DFT results

| compound | space group | method | result |
|---|---|---|---|
| Cs<sub>2</sub>LiP | Cmcm, orthorhombic | r2SCAN+rVV10 | electron mass (along c) 0.26 m_e; electron mass (along b) 0.27 m_e; electron mass (along a) 0.28 m_e |
| Rb<sub>2</sub>MoBrCl<sub>6</sub> | P1, triclinic | r2SCAN+U+rVV10 | electron mass (at 11° from the normal to the ab plane) 6.3 m_e; electron mass (at 8° from [1−10]) 24 m_e; electron mass (at 17° from [110]) 49 m_e |
| LaAuOSe | Cmme, orthorhombic | r²SCAN | electron mass (along a) 0.70 m_e; electron mass (along c) 0.86 m_e; electron mass (along b) 1.8 m_e |
| RbNaTl2Cl4 | P2/m | r2SCAN+rVV10 | electron mass (along b) 0.62 m_e; electron mass (at 18° from the normal to the bc plane) 0.66 m_e; electron mass (at 18° from c) 1.7 m_e |
| Cs<sub>2</sub>CrCl<sub>5</sub>·4H<sub>2</sub>O | C2/c, monoclinic | r2SCAN+U | electron mass (at 16° from the normal to the bc plane) 6.3 m_e; electron mass (along b) 17 m_e |
| CeGaTe2 | P21/m | r2SCAN+rVV10 | electron mass (along b) 1.1 m_e; electron mass (at 8° from the normal to the ab plane) 4.7 m_e; electron mass (at 8° from a) 16 m_e |
| CeTh<sub>2</sub>O<sub>6</sub> | P-3m1, trigonal | r²SCAN | electron mass (in the ab plane) 7.1 m_e |
| C<sub>10</sub>H<sub>18</sub>O<sub>2</sub> | C2, monoclinic | r2SCAN+rVV10 | electron mass (at 5° from c) 2.4 m_e; electron mass (at 5° from the normal to the bc plane) 11 m_e; electron mass (along b) 18 m_e |